[DFT-PBE] Mg₂SnGeO₆ (R3), neutral Mg vacancy (site 2 of 2), 40-atom cell: average outward breathing displacement of the defect's nearest neighbours = 0.149 angstrom, maximum host-atom displacement = 0.280 angstrom
[DFT-PBEsol] sodium ferrite (C2/m), neutral Fe vacancy, 32-atom cell: average outward breathing displacement of the defect's nearest neighbours = 0.230 angstrom, maximum host-atom displacement = 0.344 angstrom
[DFT-PBEsol] Al₄PAs₂Sb (Pmm2), neutral P vacancy, 32-atom cell: average outward breathing displacement of the defect's nearest neighbours = -0.217 angstrom, maximum host-atom displacement = 0.431 angstrom
[DFT-PBEsol] zirconium titanium nitride (ZrTiN₂) (P6̄m2), neutral Ti vacancy, 36-atom cell: average outward breathing displacement of the defect's nearest neighbours = 0.115 angstrom, maximum host-atom displacement = 0.125 angstrom
[DFT-PBEsol] W (Im-3m), neutral W vacancy, 32-atom cell: average outward breathing displacement of the defect's nearest neighbours = -0.025 angstrom, maximum host-atom displacement = 0.025 angstrom
[DFT-PBEsol] Ga₂AlPAs₂ (Imm2), neutral Ga-on-Al antisite defect, 30-atom cell: average outward breathing displacement of the defect's nearest neighbours = -0.004 angstrom, maximum host-atom displacement = 0.008 angstrom
[DFT-PBEsol] cubic scandium oxide, neutral Sc vacancy (site 1 of 2), 40-atom cell: average outward breathing displacement of the defect's nearest neighbours = 0.172 angstrom, maximum host-atom displacement = 0.223 angstrom
[DFT-PBEsol] YSc₃AlInAs₆ (Pmm2), neutral As vacancy (site 5 of 6), 24-atom cell: average outward breathing displacement of the defect's nearest neighbours = 0.052 angstrom, maximum host-atom displacement = 0.323 angstrom